DFT results

According to PET-MAD-S 1.6 (machine-learned potential), tetragonal ordered Mg0.75Zn0.25Au (P4/mmm) has a lowest optical phonon at the zone centre (negative if imaginary) of 41.52 cm⁻¹. According to r2SCAN meta-GGA, tetragonal BeZn2CdTe4 (P-42m) (with the lattice vectors of BeMgZn2Te4) has a lowest optical phonon at the zone centre (negative if imaginary) of 48.38 cm⁻¹. At the MACE-MPA-0 (machine-learned potential) level, trigonal Ba3O2Se (P-3m1) shows a lowest optical phonon at the zone centre (negative if imaginary) of 31.19 cm⁻¹. According to DFT (PBEsol), cubic ordered PdIn0.5Al0.5 (Fm-3m) has a lowest optical phonon at the zone centre (negative if imaginary) of 108.5 cm⁻¹, an electron-phonon coupling constant λ of 0.618 and an electrons' mean free path at 300 K of 10.08 nm. According to DFT (PBEsol), orthorhombic ZrSi2CGe2 (Imm2) (under biaxial strain of +3% in the (100) plane) has a lowest optical phonon at the zone centre (negative if imaginary) of 49.03 cm⁻¹. At the DFT (PBEsol) level, rhombohedral ZnSiAs2 (R3m) (under biaxial strain of +1% in the (11-20) plane) shows a lowest optical phonon at the zone centre (negative if imaginary) of 62.16 cm⁻¹. According to PET-MAD-S 1.6 (machine-learned potential), trigonal Ta2Ru (P-3m1) has a lowest optical phonon at the zone centre (negative if imaginary) of 117.5 cm⁻¹. According to PET-OMat-S (machine-learned potential), rhombohedral ordered CdSe0.2Te0.8 (R3m) (under biaxial strain of -1% in the (0001) plane) has a lowest optical phonon at the zone centre (negative if imaginary) of 20.62 cm⁻¹.